Calculated properties

damiaoite (In₂Pt), Ir_Pt, on 1 of 8 sublattice sites
functional: DFT-r2SCAN
density of states within about 0.4 eV of the Fermi level: 0.410 states/eV per atom